DFT results

## Ni4Pd (Immm)
HSEsol results
near-Fermi-level density of states (DOS, window half-width ≈ 0.4 eV): 0.299 states/eV per atom
spin polarisation near the Fermi level: -24.80 %
max. atomic spin moment m_s: 0.963 μB

## ZrSnS₄ (Cm, monoclinic)
LDA results
near-Fermi-level density of states (DOS, window half-width ≈ 0.4 eV): 0.200 states/eV per atom

## PdNb₂S₆ (C2/m, monoclinic)
LDA results
near-Fermi-level density of states (DOS, window half-width ≈ 0.4 eV): 0.182 states/eV per atom

## Zr2TaRh (P4/mmm)
r²SCAN+SOC results
near-Fermi-level density of states (DOS, window half-width ≈ 0.4 eV): 0.832 states/eV per atom